First-principles data

| Formula | Symmetry | Method | Result |
|---|---|---|---|
| KSrMnI5 | C2/c | r²SCAN+U+rVV10 | absolute value of the spin moment μS at the Mn site (SOC included) 4.52 μB |
| Sr4MnN4 | P-1 | r2SCAN | DOS effective mass md* of the conduction band 2.2 m_0; conduction-band effective DOS at 300 K 8.3e+19 cm⁻³; energy separation to the next conduction band of the same spin 0.28 eV; mh* 2.4 m_0; mdh* 3.0 m_0; NV (300 K) 1.3e+20 cm⁻³ |
| intermetallic ScHf3Mo8 | R3m | r2SCAN | average Bader charge of Sc 1.53 e; average Bader charge of Hf 1.37 e; average Bader charge of Mo -0.71 e |
| BaY2O2 | I4/mmm | r²SCAN+rVV10 | elastic stiffness C11 86.2 GPa; elastic stiffness C12 14.7 GPa; elastic stiffness C13 17.6 GPa; elastic stiffness C33 57.1 GPa; elastic stiffness C44 7.4 GPa; elastic stiffness C66 44.2 GPa |
| intermetallic SrPtSn2 | P21/m | r2SCAN | mean Bader basin volume V_Bader of Sr 20.3 Å3; mean Bader basin volume V_Bader of Pt 28.4 Å3; mean Bader basin volume V_Bader of Sn 28.2 Å3 |
| Cs5NaCl6 (cesium sodium chloride) | C2/m | r²SCAN+rVV10 shifted to the HSE06 gap | static index of refraction (electronic only) 1.59; electronic contribution to the dielectric constant 2.53; n(589 nm) 1.61; long-wavelength refractive-index anisotropy 0.001; 589 nm birefringence 0.001; Abbe coefficient 48 |
| Ag2CrF6 | P42/mnm | r²SCAN+U | theoretical density 5.01 g/cm3 |
| BaCu2S3 (barium copper sulfide) | Immm | r2SCAN | mean Bader basin volume V_Bader of Ba 25.8 Å3; mean Bader basin volume V_Bader of Cu 11.9 Å3; mean Bader basin volume V_Bader of S 23.9 Å3 |
| Nb2Co2GaBi | I-42d | r²SCAN shifted to the HSE06 gap | no(589 nm) 7.20; index of refraction along c at a wavelength of 589 nm 6.85 |
| intermetallic Sc4Mg3Ru | P4/mmm | r2SCAN | formation energy per atom -0.22 eV per atom |
| Ba8SbP4 | F-43m | r²SCAN+rVV10 | mean Bader basin volume V_Bader of Ba 39.2 Å3; mean Bader basin volume V_Bader of Sb 91.2 Å3; mean Bader basin volume V_Bader of P 48.3 Å3 |
| Zn2Sn2SbAs3 | C2 | r²SCAN+rVV10 shifted to the HSE06 gap | theoretical optical absorption onset relative to Eg 0.13 eV; energy at which direct absorption first reaches 10 per micrometre 1.81 eV; direct-transition absorption coefficient α(589 nm) 31 per μm; ideal solar cell efficiency for a 0.5 μm thick absorber with direct absorption only 14.5 % |
| Ni10SnP3 (nickel tin phosphide) | P-3m1 | r2SCAN | B0 206 GPa |
| manganese diboride | Pmmn | r2SCAN | Mn 3d partial density of states at the Fermi level per eV per Mn atom 0.53; B 2p partial density of states at the Fermi level per eV per B atom 0.042 |
| intermetallic ZrVIr | Imma | r2SCAN | atomic volume 16.4 A^3/atom |
| AlAm2TaO6 (aluminum americium tantalum oxide) | I4/m | r2SCAN | formation energy per atom -3.18 eV per atom |
| Li3Sr2IrO6 | P-1 | r2SCAN | formation energy per atom -2.03 eV per atom |
| intermetallic CuGaAl2 | P4/mmm | r2SCAN | interband contribution to ε2 at 0.5 eV 49; interband contribution to ε2 at 0.75 eV 34; interband contribution to ε2 at 1 eV 51; interband contribution to ε2 at 1.25 eV 69; interband contribution to ε2 at 1.5 eV 41; interband contribution to ε2 at 2 eV 30 |
| LuMnSi (lutetium manganese silicide) | Pnma | r2SCAN | L* 73; CIELAB a* -1; CIE 1976 b* coordinate -3; C*ab 3 |
| ZrTi3N4 (zirconium titanium nitride) | Cmmm | r2SCAN | electronic DOS at the Fermi energy 0.42 per eV per atom |
| SrLu2S4 | Pnma | r2SCAN | mh* (∥ a) 0.42 m_0; hole effective mass along c 1.5 m_0; b-axis hole effective mass 2.4 m_0 |
| MgScZr2N4 | Imma | r2SCAN | L* 38; CIELAB a* -4; CIE 1976 b* coordinate -26; C*ab 27 |
| Sc4As2PSe | P2/m | r2SCAN | G 65.4 GPa; modulus of elasticity 159 GPa; Poisson's ratio ν 0.22; theoretical density 4.56 g/cm3; inverse volume compressibility 94.3 GPa; universal elastic anisotropy index 0.33 |
| ScRh3As2 (scandium rhodium arsenide) | C2/m | r2SCAN | mean Bader basin volume V_Bader of Sc 11.5 Å3; mean Bader basin volume V_Bader of Rh 17.2 Å3; mean Bader basin volume V_Bader of As 16.5 Å3 |